DFT results

Within AM05, a neutral Hf interstitial in Hf4BC3 in Pm-3m (32-atom cell, from the pure elements) (remark: doubtful: it includes the strain energy of another functional's geometry) is found to have an E_f of 7.5 eV.
Within PET-OMat-S (machine-learned potential), the neutral Ga vacancy (site 4 of 8) in ordered GaP₀.₂₅As₀.₇₅ in P3m1 (48-atom cell, from the pure elements) is found to have an E_f of 3.9 eV.